First-principles data

Compound & Symmetry & System & Functional & Result \\
\hline
HfVO$_4$ & No. 113 & on the lattice of HfNbO4 & r²SCAN & nearest-neighbor distance averaged over all atoms 1.943 Å; mean distance d$_{avg}$ of the 6 nearest atoms from the V site 2.011 Å \\
Sr2Au10AlGa & P-4m2 & -3% uniaxial strain along [001], other dimensions held & r²SCAN & nearest-neighbor distance averaged over all atoms 2.774 Å; shortest bond length from Au to its first coordination sphere 2.583 Å; maximum first-shell Au–neighbour separation r$_{max}$ 3.257 Å \\
CoMnNi$_{4}$ & Pm & at the lattice parameters of CoPtNi$_{4}$ & GGA-PBEsol & nearest-neighbor distance averaged over all atoms 2.480 Å; mean distance d$_{avg}$ of the 12 nearest atoms from the Mn site 2.532 Å \\
TiSn3SSe7 & Pm & -2.4% biaxial strain in the (001) plane, other dimensions held & r2SCAN+D3(BJ) & nearest-neighbor distance averaged over all atoms 2.599 Å; shortest bond length from Ti to its first coordination sphere 2.407 Å; maximum first-shell Ti–neighbour separation r$_{max}$ 2.632 Å \\
OsReO$_{6}$ & - & two-dimensional (2D) nanosheet, biaxial in-plane strain ε = +1.6% & r²SCAN & nearest-neighbor distance averaged over all atoms 1.828 Å; thickness d from the bottommost to the topmost atom 6.126 Å; shortest bond length from Re to its first coordination sphere 1.687 Å; maximum first-shell Re–neighbour separation r$_{max}$ 2.144 Å \\
Mn$_{2}$Co$_{5}$Pt & P4mm & (110) biaxial strain, ε$_{∥}$ = +3%, ε$_{⊥}$ = 0 & GGA-PBEsol & nearest-neighbor distance averaged over all atoms 2.466 Å; shortest bond length from Mn to its first coordination sphere 2.466 Å; maximum first-shell Mn–neighbour separation r$_{max}$ 3.098 Å \\
ordered Ba$_{0.5}$Sr$_{0.5}$Co$_{2}$O$_{4}$ & P$\bar{3}$1m & at the lattice parameters of BaSrFe$_{4}$O$_{8}$ & r²SCAN & nearest-neighbor distance averaged over all atoms 1.980 Å; mean distance d$_{avg}$ of the 4 nearest atoms from the Co site 1.860 Å \\
ReB$_{3}$ & R$\bar{3}$m & (0001) biaxial strain, ε$_{∥}$ = +3%, ε$_{⊥}$ = 0 & r²SCAN & nearest-neighbor distance averaged over all atoms 1.873 Å; shortest bond length from B to its first coordination sphere 1.746 Å; maximum first-shell B–neighbour separation r$_{max}$ 1.840 Å \\
Hf$_{2}$TiPd$_{4}$P$_{4}$ & Pm & at the lattice parameters of Hf$_{2}$TiPd$_{4}$As$_{4}$ & r²SCAN & nearest-neighbor distance averaged over all atoms 2.511 Å; average distance from the P site to the atoms in its nearest-neighbour shell 2.639 Å \\
KFeO$_{3}$ & Pm$\bar{3}$m & ↑↑↓ & GGA-PBEsol & nearest-neighbor distance averaged over all atoms 2.046 Å \\
Zr$_{2}$Si & I4/mcm & +1.5% [001] uniaxial strain, lateral dimensions fixed & r²SCAN & nearest-neighbor distance averaged over all atoms 2.787 Å; shortest bond length from Si to its first coordination sphere 2.686 Å; maximum first-shell Si–neighbour separation r$_{max}$ 2.837 Å \\
RuIrNi$_{3}$Al$_{5}$ & P4mm & (001) biaxial strain, ε$_{∥}$ = +3%, ε$_{⊥}$ = 0 & r²SCAN & nearest-neighbor distance averaged over all atoms 2.558 Å; shortest bond length from Ni to its first coordination sphere 2.533 Å; maximum first-shell Ni–neighbour separation r$_{max}$ 3.030 Å \\